We ran PBE+D3(BJ) on a neutral vacancy on the Cu sublattice (V_{Cu}) in Be₃Cu (C2/m, no. 12) (24-site supercell) and found that its density of states within about 0.4 eV of the Fermi level is 0.160 states/eV per atom.
When RuCoNi₂Si₈ (P4/mmm, no. 123) is calculated with DFT-r2SCAN, the density of states within about 0.4 eV of the Fermi level is 0.279 states/eV per atom.
When Si2CGe (Cm) is calculated with DFT-PBE, the density of states within about 0.4 eV of the Fermi level is 0.121 states/eV per atom.
When CdAsTe₃ (C2/m, no. 12) is calculated with DFT (LDA), the density of states within about 0.4 eV of the Fermi level is 0.316 states/eV per atom.